Compound	Case	Theory	Remark	Result
the reaction acac* + HCOOH* → Hacac* + HCOO* on Pt(111)	Hacac: acetylacetone (enol), acac: acetylacetonate	r2SCAN+rVV10//rev-vdW-DF2	not checked against measurements	reaction energy (each species adsorbed separately) -0.48 eV
hydroxylated monoclinic HfO2(-111) surface bearing 2.3 terminal OH and 2.3 bridging OH per nm²	reaction O-H* + O-SiH3* → (O)2SiH2* + H2 (later ligand exchange; following O-H* + SiH3(NiPr2) → O-SiH3* + HNiPr2; the grafted Si is bonded to two O of the surface), 1.31 nm² cell	HSE06-D3(BJ)//r2SCAN+rVV10	not checked against measurements	reaction energy (to the separated products) 0.12 eV; reaction energy (to the separated products, at the best site found) -0.21 eV; reaction energy (to the adsorbed products, before desorption) 0.23 eV
cyclo[CCCH2CH2CCH(O)CH2CH2]* → cyclo[CCCH2CH2CH(O)CCH2CH]* + H* on Ir(100)	-	optB88-vdW//rev-vdW-DF2	not checked against measurements	reaction energy (each species adsorbed separately) -0.18 eV
Ru(10-10) with 1.1 F/nm² on the terrace	etch step *RuO3 + *F → RuO3F(g) (the Ru is an adatom, and takes F from the terrace), 0.92 nm² cell	rev-vdW-DF2//r2SCAN+rVV10	not checked against measurements; its electronic state is in doubt; r2SCAN+rVV10's magnetism here may be an artefact; the initial surface has a lower form; the open-shell product is less sure	reaction energy (to the separated products) 7.12 eV
Al(CH3)2Cl2* + RuCl3* -> Ru(CH3)Cl3* + Al(CH3)Cl2* on Al/Ru-terminated RuAl (110)	-	rev-vdW-DF2	this method puts whole depositions too far uphill; a bond is so stretched that an adsorbate may be little more than its pieces	reaction energy (each species adsorbed separately) -0.93 eV
amorphous CaMgSi2O6	reaction Si-O + NH3 → Si-NH2 + H-O of one molecule with one Si-O bond, at one 1.65 Å bond picked for a low product, with the attacked Si bonded to 4 O, and the leaving O to 1 Si and 2 Mg at angles of 113° and 125° to the bond	rev-vdW-DF2 on r2SCAN+rVV10 geometries	the same calculation in r2SCAN+rVV10 missed its lab check on reaction energies; a learned potential made the glass; other bonds change too; the search is unsure in glasses with a metal	reaction energy (from the free gas and the empty glass, negative if favourable) 0.15 eV
loss of one H atom from adsorbed CH3CH2I to the Rh(111) surface, leaving CH2CH2I* and H*, at a chlorine precoverage of 6.0 atoms per nm²	1.01 nm² cell	optB88-vdW//rev-vdW-DF2	not checked against measurements	reaction energy (each species adsorbed separately) 0.70 eV
splitting of CH3N(CH3)CH2CHN(CH3)CH3* into CH3N(CH3)CH2CH* and N(CH3)2* on the (010) face of NiSi terminated by nickel and silicon (b the shortest axis, c the longest)	-	RPBE//rev-vdW-DF2	not checked against measurements	reaction energy (each species adsorbed separately) -1.04 eV
the reaction ZrF4* + AlH2* → AlH2F* + ZrF3* on Al-terminated D023-ZrAl3(110)	-	rev-vdW-DF2	this method puts whole depositions too far uphill	reaction energy (each species adsorbed separately) 0.49 eV
reaction CO* → C* + O* on Al/Co-terminated CoAl(110) precovered with 6.6 AlCl per nm²	0.91 nm² cell	r2SCAN+rVV10//rev-vdW-DF2	not checked against measurements; the slab's lower magnetic state isn't used	reaction energy (each species adsorbed separately) 0.44 eV
RuCl2* → RuCl* + Cl* on Ru/Si-terminated RuSi(110) (CsCl-type) with 14.4 Si per nm² already adsorbed	0.97 nm² cell	RPBE//rev-vdW-DF2	this method puts whole depositions too far uphill; the surface itself rearranges; an adsorbed state may be short-lived	reaction energy (each species adsorbed separately) -0.46 eV
clean (001) facet of m-ZrO2	etch step *OH + *OH → *O + H2O(g) (H2O forming from OH and a neighbouring OH; once the site has reacted with 2 HBr), 1.07 nm² cell	r2SCAN+rVV10	not checked against measurements; the initial surface may have a lower form; the product is barely a minimum; the surface is metastable, as it has a lower form	reaction energy (to the adsorbed products, before desorption) 0.16 eV
otherwise clean GaN(10-10)	reaction CH3* + H* → CH4(g) (recombinative desorption) at two top atoms that face each other across a trough (Ga-CH3 and N-H), 1.32 nm² cell	HSE06-D3(BJ)//r2SCAN+rVV10	not checked against measurements	reaction energy (to the separated products) 1.18 eV; reaction energy (to the adsorbed products, before desorption) 0.88 eV; desorption energy of the gaseous product 0.30 eV
elementary step HCHO* → HCO* + H* on the Al/Cu-terminated θ-CuAl2(101) surface	-	r2SCAN+rVV10//rev-vdW-DF2	not checked against measurements; the surface itself rearranges	reaction energy (each species adsorbed separately) 0.35 eV
reaction Al(N(CH3)2)(Cp)* → Al(N(CH3)2)* + (Cp)* on Al/Cu-terminated η2-CuAl(001) (axes b < c < a)	-	optB88-vdW//rev-vdW-DF2	this method puts whole depositions too far uphill	reaction energy (each species adsorbed separately) -0.14 eV
bond scission in adsorbed CH2CHCH yielding CHCHCH* + H* on the Si/Ti-terminated (131) plane of the C54 polymorph of TiSi2 (Miller indices for a < b < c)	-	optB88-vdW//rev-vdW-DF2	not checked against measurements	reaction energy (each species adsorbed separately) 0.14 eV
a-Si:H (10% H, H12Si108 cell)	reaction Si-H + HBr → Si-Br + H2 of one molecule with one Si-H bond, at one 1.5 Å bond picked as typical, with the attacked Si bonded to H at 1.50, Si at 2.38, Si at 2.39 and Si at 2.41 Å, and the leaving H to 1 Si	rev-vdW-DF2 on r2SCAN+rVV10 geometries	the same calculation in r2SCAN+rVV10 missed its lab check on reaction energies; a learned potential made the glass; some cells of the glass have a lower form	reaction energy (from the free gas and the empty glass, with the by-product removed to the gas, negative if favourable) -0.19 eV
GeSe2 in non-crystalline form	reaction Ge-Se + HBr → Ge-Br + H-Se of one molecule with one Ge-Se bond, at one 2.51 Å bond picked as typical, with the attacked Ge bonded to 3 Se and 1 Ge, and the leaving Se to 3 Ge at angles of 105° and 111° to the bond	r2SCAN+rVV10	this method missed its lab check on reaction energies; a learned potential made the glass	reaction energy (from the free gas and the empty glass, negative if favourable) 0.05 eV
reaction SiH3CH3* → CH3* + SiH3* on Si-terminated MnP-type RhSi(011) (axes b < a < c) precovered with 20.2 Rh per nm²	1.58 nm² cell	RPBE//rev-vdW-DF2	not checked against measurements; it may split as it lands	reaction energy (each species adsorbed separately) -1.42 eV
bixbyite-structured In2O3 (111) surface without adsorbates	etch step *InBr + HBr(g) → *InBr-Br + H (on 1 O), where Br is shared with In (HBr splitting its H-Br bond; once the site has reacted with 1 HBr), 1.78 nm² cell	RPBE//r2SCAN+rVV10	not checked against measurements; other bonds change too; the product isn't quite the equation's	reaction energy (from the separated reactants to the product) -1.38 eV
amorphous Al2O3 (bare surface)	etch step *AlF2 + HF(g) → *AlF2-F + H (on 1 O), where F is shared with Al (HF splitting its H-F bond; once the site has reacted with 2 HF), at a site with one Al that starts bonded to F at 1.67, F at 1.75, O at 1.87, O at 1.89 and O at 1.94 Å, 1.11 nm² cell	RPBE//r2SCAN+rVV10	not checked against measurements; one patch of a glass that a learned potential made; other bonds change too; the product isn't quite the equation's	reaction energy (from the separated reactants to the product) -0.64 eV
HI(ads) → H(ads) + I(ads) over Mo(110) at 1.8 nm⁻² CH2CHCHCH2 precoverage	1.12 nm² cell	r2SCAN+rVV10//rev-vdW-DF2	not checked against measurements; the layer has a lower arrangement that the search missed	reaction energy (each species adsorbed separately) -2.95 eV
dissociation of SiF4* into SiF3* and F* on the Si-terminated (112) surface of tetragonal WSi2 precovered with 14.5 Si/nm²	1.24 nm² cell	RPBE//rev-vdW-DF2	not checked against measurements; an adsorbed state may be short-lived; the surface itself rearranges; the search may have missed a lower arrangement of the layer	reaction energy (each species adsorbed separately) -0.84 eV
Ge(100)-(2×1):Br with one Br per dimer atom	etch step (*Ge)GeBr3 + HCl(g) → *GeH + GeBr3Cl(g) (HCl breaking the last Ge-Ge back bond; once the site has reacted with 2 Br2), 1.28 nm² cell	RPBE//r2SCAN+rVV10	not checked against measurements; includes the strain of a crowded layer; may include the relief of strain in an etched pit; other bonds change too	reaction energy (from the separated reactants to the separated products) -3.80 eV; reaction energy (from the separated reactants to the adsorbed products, before desorption) -3.66 eV; desorption energy of the gaseous product -0.13 eV